DFT results

Mg2Cd2Se3Te (space group Cm); PET-OMat-S (machine-learned potential); E_form: -0.86 eV/atom